compound; system; theory; remark; c-axis optical effective mass of the undoped host at the same electron density in the rigid-band approximation [mₑ]; optical effective mass normal to c of the undoped host at the same electron density in the rigid-band approximation [mₑ]
bulk ZnO (P63mc) in which titanium occupies 6.25% of the zinc positions (impurity density 2.6×10²¹ cm⁻³); periodic neutral dopants, r2SCAN lattice of the undoped material, dopant site symmetry m, SOC not included; HSE06 on r2SCAN geometries; "this method missed its lab check; another form is close in energy, and other methods may prefer it"; 0.538; 0.557
anatase TiO2:Cl (I41/amd) with Cl_O on 1.56% of O sites, 9.1×10²⁰ cm⁻³; periodic neutral dopants, r2SCAN lattice of the undoped material, dopant site symmetry m, SOC not included; LAK on r2SCAN geometries; "the same calculation in HSE06 missed its lab check; another form is close in energy, and other methods may prefer it"; 6.08; 0.635